[HSE06-D3(BJ)//r2SCAN+rVV10] amorphous SiO2 with 4.1 OH per nm², reaction O-[C4H12NSi]* + HfCl4 → O-HfCl3* + [C4H12NSi]Cl at a full inhibitor layer of bis(dimethylamino)dimethylsilane (bound by SiMe2(NMe2)2 + H* → SiC4H12N* + C2H7N; 2.1 per nm²), less one molecule per cell,, 1.45 nm² cell (remark: not checked against measurements; one patch of a glass that a learned potential made; the reference layer relaxed to a lower form; the slab has a lower form): apparent barrier (transition state vs. separated reactants) = 0.62 eV, energy barrier with respect to the adsorbed state = 1.82 eV, ΔE, separated reactants → adsorbed products = -0.40 eV, reaction energy between isolated reactants and isolated products = -0.12 eV
[B3LYP-D4/C-PCM with 12 explicit outer waters] [Fe(C5H7O2)(H2O)4]²⁺ dissolved in water, octahedral, sextet, ligand bound by 2 carbonyl O; ligand, in any protonation state: acetylacetonate: mean bond length from Fe to the ligand's carbonyl O = 1.995 Å, average Fe–OH₂ bond length = 2.056 Å, number of H-bonds donated by the solute to the outer waters = 8, number of H-bonds accepted by the solute from the outer waters = 3
[transition-state theory with Eckart tunneling on PW6B95-D3(BJ)//ωB97X-D3(BJ)] gas-phase reaction H2O + Si(OCH3)(OSiH3)3 → CH3OH + Si(OH)(OSiH3)3, second reactant: a molecular model of a methoxy group; surface modeled: silica (remark: not checked against measurements): log10 rate constant (cm3 molecule-1 s-1, 100 °C, high-P limit) = -27.5, log10 rate constant (cm3 molecule-1 s-1, 200 °C, high-P limit) = -24.9, log10 rate constant (cm3 molecule-1 s-1, 300 °C, high-P limit) = -23.1, log10 rate constant (cm3 molecule-1 s-1, 400 °C, high-P limit) = -21.8
[r2SCAN+rVV10] dicobalt hexacarbonyl tert-butylacetylene adsorbed on Ge(100)-(2×1), with one H on each dimer atom, coverage 0.78 per nm², intact: Bader charge on the adsorbate (net, positive for electron loss) = -0.05 e, ΔE_vac on adsorption = -0.58 eV
[r²SCAN] a-In-Ga-O (cation ratio In:Ga = 1:1), O atom (bonded to 2 In and 1 Ga; 2.49 Å from the defect) at an O vacancy holding one H (charge +1; as H on metal; the missing O was bonded to 2 In and 2 Ga; nearest metals In at 2.2 Å, Ga at 2.4 Å, Ga at 2.4 Å, In at 2.8 Å and Ga at 3.4 Å) (remark: not checked against measurements; a learned potential made the glass; without the cell's charged background, about 0.2 eV higher per unit of positive charge; with the core hole its sign may differ): initial-state chemical shift of the O 1s binding energy from its mean in the defect-free film = 0.28 eV, ΔE_B(O 1s, initial state) with respect to the same site in the defect-free cell = 0.13 eV
[PBEsol on r2SCAN geometries] Ru (P6_3/mmc), substitutional Hf on the Ru site at the maximum of the generalized stacking fault energy (GSFE) curve for 1/3[1-100] slip on the (0001) plane (remark: not checked against measurements; the reference site may not be converged): E_seg at the site nearest the fault plane, negative for binding = -0.676 eV
[ωB97M-V//PBE0-D3(BJ)] gas-phase reaction [MgPh2]2 → 2 MgPh2 (remark: not checked against measurements): enthalpy of dissociation at 298 K = 142.7 kJ mol⁻¹, free energy change ΔG for the reaction at 298 K, 1 bar = 87 kJ mol⁻¹, free energy change ΔG for the reaction at 500 K, 1 bar = 45 kJ mol⁻¹, free energy change ΔG for the reaction at 700 K, 1 bar = 3 kJ mol⁻¹
[transition-state theory on r2SCAN+rVV10] bare copper(111), 1,2-ethanedithiol adsorbed, 0.88 nm² periodic slab, gas held at 10 Pa: log10 of the fractional coverage of physisorbed or chemisorbed intact molecules in equilibrium with the gas at 250 °C, not counting reactions = -1.8
[ωB97M-V/SMD//B3LYP-D4] fourth intermediate in the aqueous cleavage of the Si-N bond of Si(NH2)2F-NHSiH3 (a cluster model of silicon nitride) by HF with H3PO4, 3 further explicit waters, etchant at 1 mol/L, its parts already together, associative path; at this point: adduct: Wiberg bond order between the central Si and the leaving N = 0.48, partial charge on the central Si from IAO population analysis = 1.86 e, IAO partial charge of the leaving nitrogen atom = -0.95 e, WBI of the newly formed Si–O bond = 0.57
[TASK] O vacancy with added N near the interface of amorphous HfO2 on monolayer WSe2, depth in a-HfO2 = 2.0 Å, relative to interface 1 (remark: one site in one model; a metastable level in HSE06; includes a wider rearrangement of the stack; the same calculation in HSE06 missed its lab check): E_t − E_V (+1/0, ML WSe2) = 0.40 eV
[r2SCAN+rVV10] one Au atom on freestanding single-layer graphene hosting a DV(555-777) defect, at the saddle point for penetration through the sheet (remark: the spin state depends on the k-mesh): Hirshfeld magnetic moment of Au = 0.08 μ_B, net spin moment = 1 μ_B
[RPBE//rev-vdW-DF2] Al(C2H5)3* on Al-terminated θ-CuAl2(001) precovered by C2H5* at 4.1 nm⁻², supercell area of 1.46 nm² (remark: the same calculation in rev-vdW-DF2 missed its lab check on clean surfaces; the surface itself rearranges): ΔE_ads (negative for stable adsorption) = 0.60 eV
[ωB97M-V//PBE0-D3(BJ)] gas-phase reaction [PbH2]2 → 2 PbH2 (remark: not checked against measurements): enthalpy of dissociation at 298 K = 128.3 kJ mol⁻¹, free energy change ΔG for the reaction at 298 K, 1 bar = 84 kJ mol⁻¹, free energy change ΔG for the reaction at 500 K, 1 bar = 54 kJ mol⁻¹, free energy change ΔG for the reaction at 700 K, 1 bar = 24 kJ mol⁻¹
[RPBE//rev-vdW-DF2] cyclo[CH(SiCl2)CHCHCHCH]* -> cyclo[CH(SiCl)CHCHCHCH]* + Cl* on Si-terminated NbSi2(10-12) (remark: not checked against measurements): reaction energy E_rxn, non-interacting separate adsorbates = -0.43 eV
[ωB97X-D3(BJ)] gaseous MeSO3H⁻, doublet, in loosely held pieces, anion of: methanesulfonic acid: net atomic charge of sulfur in the Hirshfeld scheme = 0.21 e, Hirshfeld N_α − N_β for the S atom = 0.00
[rev-vdW-DF2 on r2SCAN+rVV10 geometries] amorphous SiBCN with 8% H (modelled as Si28B24N54C8H10), reaction Si-C + H2 → Si-H + H-C of one molecule with one Si-C bond, at one 1.9 Å bond picked as typical, with the attacked Si bonded to 3 N and 1 C, and the leaving C to 2 B and 2 Si at angles of 99°, 107° and 119° to the bond (remark: not checked against measurements; the glass is a bond-switching model; this glass's gap and easiest reactions may be those of defects): pre-reaction complex (PRC) formation energy from the free gas molecule and the empty glass host = -0.20 eV
[B3LYP-D4/C-PCM] second transition state in the aqueous oxidation of the Si-Ge bond of SiH(OH)2-GeH3 (a cluster model of SiGe) by HO2⁻, 3 further explicit waters, etchant at 1 mol/L, multistep oxidation; at this point: Ge-O forms, Si-Ge breaks, O-O breaks and H transfer: length of the Si–Ge bond to the leaving group = 2.607 Å, imaginary frequency magnitude = 402 cm-1
[rev-vdW-DF2] ferromagnetic Co(0001) slab with one Ni-for-Co substitution 4.0 Å below the surface (remark: this method missed its lab check on pure metals): substitution energy (Ni taken from ferromagnetic solid Ni, Co returned to ferromagnetic solid Co) = -0.06 eV
[r2SCAN ΔSCF] sinoite (Si2N2O), pair made of oxygen-site fluorine and oxygen-site fluorine (FO–FO), charge 0, atom: Si with 1 F at 1.75 Å, 3 N at 1.78 to 1.99 Å and 1 Si at 2.45 Å, 1.2 Å from the defect (remark: such values missed their lab check; the frozen core may make Si's shifts 10 to 20% too large): Si 2p binding energy shift with respect to the pristine bulk = -0.54 eV, initial-state Si 2p binding-energy shift with respect to the pristine crystal = -0.02 eV, final-state contribution to the Si 2p core-level shift relative to the perfect crystal = -0.52 eV
[HSE] Ga2Rh3La (P6/mmm), r2SCAN-optimized geometry: a-axis ρ₀λ figure of merit in the constant-mean-free-path approximation = 23.7 ×10⁻¹⁶ Ω m², c-axis ρ₀λ figure of merit in the constant-mean-free-path approximation = 5.85 ×10⁻¹⁶ Ω m², constant-mean-free-path ρλ (harmonic mean over the three principal axes) = 11.7 ×10⁻¹⁶ Ω m²
[HSE06 ΔSCF on r2SCAN geometries] zinc-blende GaAs (F-43m), pair made of an arsenic vacancy and arsenic-site silicon (VAs–SiAs), charge +2, atom: As with 4 Ga at 2.39 to 2.50 Å, 4.0 Å from the defect (remark: such values missed their lab check; one k-point can split like atoms by about 0.3 eV): As 3d binding energy shift with respect to the pristine bulk = 0.63 eV
[harmonic transition-state theory on r2SCAN+rVV10//rev-vdW-DF2] loss of one H atom from adsorbed CH2CC to the Mo(111) surface, leaving CHCC* and H* (remark: the same calculation in rev-vdW-DF2 missed its lab check on barriers): log10 of the forward rate constant in s⁻¹ at 200 °C = 6.9, log10 of the forward rate constant in s⁻¹ at 300 °C = 8.0, log10 of the forward rate constant in s⁻¹ at 400 °C = 8.8, log10 of the backward rate constant in site⁻¹ s⁻¹ at 300 °C and unit coverages = 5.5
[GGA-PBEsol] magnesium- and titanium-codoped wurtzite GaN, with 16.7% and 16.7% of cation sites occupied, respectively, (0001) layer biaxially strained by -2%, one Ga32Mg8Ti8N48 quasirandom cell, no configurational averaging (remark: not checked against measurements): a-axis length = 3.168 Å, lattice parameter c = 5.262 Å
[r2SCAN + SOC + Boltzmann transport with a constant mean free path] C36 Zn2Nb (P6_3/mmc), r2SCAN-optimized geometry (remark: the same calculation in r2SCAN missed its lab check; the mean Hall coefficient's sign depends on the scattering that is assumed): low-field Hall coefficient R_0 for H ∥ a at T = 295 K = 5.78 ×10⁻¹⁰ m³/C, initial slope dρ_H/dB of the ordinary Hall resistivity at 295 K for B ∥ c (negative if electron-like) = -1.58 ×10⁻¹⁰ m³/C, low-field ordinary Hall constant at 295 K, averaged over field directions (positive if hole-like) = 3.33 ×10⁻¹⁰ m³/C